Computed values

- amorphous ternary oxide containing gallium and zinc in a mole ratio of 1 to 1, O atom (bonded to 1 Ga and 3 Zn; 3.27 Å from the defect) at an O vacancy (charge 0; the missing O was bonded to 1 Ga and 2 Zn; nearest metals Zn at 1.4 Å, Ga at 1.7 Å, Zn at 1.9 Å, Ga at 3.1 Å and Ga at 3.4 Å): DFT-r2SCAN (remark: not checked against measurements; a learned potential made the glass; with the core hole its sign may differ) initial-state O 1s binding-energy shift (relative to its element's mean in the defect-free film) 0.38 eV, initial-state O 1s binding-energy shift (relative to the same atom without the defect) -0.23 eV